Crystal, System, Theory, e²qQ/h for ⁶⁹Ga [MHz], Site spin magnetisation (Voronoi-cell integration) [electrons]
hexagonal GaN, "complex formed by a gallium-site vacancy and boron incorporated on the gallium sublattice, charge -2, spin 1/2, about C1 symmetry, nucleus: Ga with 4 N at 1.94 to 2.00 Å, 3.25 Å from the atom with the most spin", PBEsol on HSE06 geometries, -6.88, -0.001